{"formula": "Al impurity replacing Hf at the 180° DW on (100) in the polar o-phase (Pca2_1) of Hf₀.₅Zr₀.₅O₂", "case": "no reversal of the tetragonal pattern, no shift between polar layers, [001]-ordered alternating cation planes, defect charge -1 e, site (0, 0, 0) in the nonpolar parent cell, areal defect density on the wall 1/(51 Å²)", "xc": "r2SCAN+rVV10", "remark": "not checked against measurements; the two domains differ here, though by symmetry they shouldn't; the fixed cell favours places midway through a step; uncorrected for its images' field, which can attract the wall", "binding energy between defect and domain wall, E_b > 0 for attraction [eV]": -0.038}
{"formula": "reaction Ru(dmpd)2* → Ru(CH3C(CH)CHC(CH2)CH3)(dmpd)* + H* on Ru(0001) precovered with 5.0 H per nm²", "case": "1.59 nm² cell, dmpd: 2,4-dimethylpentadienyl", "xc": "rev-vdW-DF2", "remark": "this method missed its lab check on clean surfaces' barriers; the search may have missed a lower arrangement of the layer; the barrier may be too low, as DFT didn't follow the whole path; any barrier to entering the layer is left out; no saddle, as the path falls straight to the products; the top lies below the separated reactants or products", "apparent activation energy along the proposed path, relative to the reactant in the gas phase [eV]": -0.92}
{"formula": "the gas-phase dissociative ionization e⁻ + InCl3(AsH3) → InCl2(AsH3)⁺ + Cl + 2 e⁻", "xc": "B2GP-PLYP-D3(BJ)//ωB97X-D3(BJ)", "remark": "not checked against measurements", "thermodynamic energy threshold E_thr at 0 K [eV]": 10.87}
{"formula": "Th-doped Σ7 (321)[1̄11] symmetric tilt grain boundary in fcc Ir", "case": "on an Ir site at a distance of 3.5 Å from the grain boundary plane, 1 solute atom per 0.83 nm² of boundary", "xc": "r²SCAN", "remark": "this method missed its lab check", "segregation energy relative to a substitutional site in bulk Ir (negative = favorable segregation) [eV]": -0.59}
{"formula": "clean Si(111)-2×2 with adatoms", "case": "band of the symmetric B-H stretch of BH3 bonded to Si (one mode per cell) at the reacting site after the step B2H6(g) → BH3* + BH3(g) (at an adatom and the nearest rest atom (bare Si and bare Si)), computational cell 1.5 nm² in area", "xc": "r2SCAN+rVV10", "remark": "the product may have lower forms", "mean length of the bonds involved in the stretch [Å]": 1.216, "k_∥ (Cartesian, interatomic, along the bond) [eV/Å²]": 18.3}
{"formula": "wurtzite AlN doped with 25% Sc on the cation sites", "case": "uniform switching path through layered-hexagonal, (0001) film, ε_biax = -2%, one quasirandom Al₃₆Sc₁₂N₄₈ cell", "xc": "r2SCAN+rVV10", "P_sp (half the switching charge along c) [μC cm⁻²]": 128.8, "mean anion displacement between the two polarization states, relative to the cations [Å]": 1.202, "Z* of an anion averaged over its travel [e]": -2.94}
{"formula": "nickel (111) surface, bare before adsorption, with 9.6 × 10¹⁴ Cl atoms/cm² adsorbed", "case": "reaction Cl(g) → Cl(surface), periodic surface cell, 0.62 nm² in area", "xc": "rev-vdW-DF2//r2SCAN+rVV10", "remark": "r2SCAN+rVV10 missed its lab check", "mean ΔE_rxn from zero up to this coverage [eV]": -3.06}
{"formula": "amorphous mixed oxide of indium, gallium and zinc in the atomic proportions 2:3:1", "case": "O atom (of those within 4 Å) whose 1s level changes most at an O vacancy holding one H (charge +1)", "xc": "r²SCAN", "remark": "such values missed their lab check; a learned potential made the glass; some sites include a lasting rearrangement of the glass", "mean magnitude of the ¹⁷O quadrupolar coupling constant C_Q over 6 sites [MHz]": 5.37, "¹⁷O C_Q magnitude (min of 6 sites) [MHz]": 4.77, "highest absolute value of C_Q(¹⁷O) across 6 sites [MHz]": 5.87, "standard deviation (1σ) of the magnitude of the ¹⁷O quadrupolar coupling constant C_Q over 6 sites [MHz]": 0.38}
{"formula": "one Li atom on free-standing monolayer 1H-WS2 with one W vacancy", "xc": "HSE06+rVV10 on r2SCAN+rVV10 geometries", "remark": "the same calculation in r2SCAN+rVV10 missed its lab check", "E_b at the lowest-energy site, relative to the free atom (positive = bound) [eV]": 4.59, "saddle-point energy for permeation relative to the free atom [eV]": -3.85, "energy of the lowest-energy site referenced to the adatom on the pristine sheet [eV]": -3.17, "transition-state energy for passing through the sheet, relative to an adatom on the pristine sheet [eV]": -2.43}
{"formula": "a-Si₃N₄ with an areal density of 4.3 per nm² for NH₂ and 4.3 per nm² for NH", "case": "reaction N-H* + Hf(NMe2)4 → N-Hf(NMe2)3* + HNMe2 (Hf(NMe2)4 = tetrakis(dimethylamido)hafnium) at a full inhibitor layer of acetic acid (bound by AcOH + NH2* → C2H3O2* + NH3; 4.3 per nm²), less one molecule per cell,, 1.16 nm² of surface per supercell", "xc": "ωB97M-V//r2SCAN+rVV10", "remark": "not checked against measurements; its edge-sharing tetrahedra may be unusually reactive; one patch of a glass that a learned potential made; the slab has a lower form", "apparent barrier (transition state vs. separated reactants) [eV]": 0.02, "energy barrier with respect to the adsorbed state [eV]": 1.27, "shift of the transition-state energy by the inhibitor, inhibited less uninhibited surface, each at its best site [eV]": 1.01, "reaction energy with the products still adsorbed, referenced to the separated reactants [eV]": -1.36, "reaction energy to the fully separated products, referenced to the separated reactants [eV]": -1.01}
{"formula": "2H-aluminum nitride", "case": "Si diffusing interstitially, path: the lowest for long-range travel within one plane, charge +4", "xc": "HSE06", "remark": "depends on the cell's size; not checked against measurements", "barrier height for migration [eV]": 2.93}
{"formula": "zinc-blende SiGe", "sg": "F-43m", "case": "B on Si's site next to a vacancy of Si, an ordered alloy, charge 0, spin 1/2, about Cs symmetry, nucleus: Ge with 3 Si at 2.40 to 2.41 Å, with the most spin", "xc": "PBEsol on HSE06 geometries", "remark": "the isotropic part lacks core polarization", "a_iso(⁷³Ge) [MHz]": -127, "uniaxial part (A∥ − A_iso)/2 of the Ge-73 hyperfine tensor [MHz]": -12.6}